Calculated properties

With DFT-r2SCAN, we obtain for O at the Σ11 (332)[1-10] symmetric tilt grain boundary of fcc Cu (lowest-energy interstitial site, one solute atom per 1.20 nm²) (remark: this method missed its lab check) a segregation energy from an interstitial site in bulk Cu (negative if bound) of -1.00 eV.

Calculations on C at the coincidence interface of Cu(111) with N-terminated TiN(111) (substituting on the most compressed Cu site, one solute atom per 0.66 nm², matched at 4:3 surface cells, rotated by 30°, TiN strained by -2.4% and -2.4%) with DFT-r2SCAN (remark: not checked against measurements; an idealized interface, with no sites tried inside the TiN) yield a segregation energy from an interstitial site in bulk Cu (negative if bound) of -0.05 eV.